| compound | symmetry | functional | remark | result |
|---|---|---|---|---|
| CdSiSb₂ | I4̄2d, tetragonal | DFT (PBEsol) | doubtful: the gap is so narrow that the bands may be inverted | harmonic average of the effective mass of holes over crystal directions 0.042 m_0 |
| potassium gold telluride KAuTe₂ | P4/mbm, tetragonal | DFT (PBEsol) | - | Voigt–Reuss–Hill shear modulus 9.23 GPa; Young's modulus (Voigt–Reuss–Hill average) 23.94 GPa; C11 22.23 GPa; C12 12.22 GPa; C13 13.25 GPa |